crystal, symmetry, theory, E_form [eV atom⁻¹]
Bi6Sb3As, No. 160, HSE06+D3, 0.01
Mo3SiC, No. 63, DFT-r2SCAN, -0.20
WFeGe, F-43m, r2SCAN+rVV10, 0.03
Ge4SiO4TeSe5, No. 81, DFT-r2SCAN, -1.07
MgGa2As2, No. 166, DFT-r2SCAN, -0.42
NbReSi, P-62m, DFT-PBEsol, -0.55
CH2O2F2, No. 15, DFT-r2SCAN, -1.41
MnTa2Si4N9, No. 156, DFT-r2SCAN, -1.10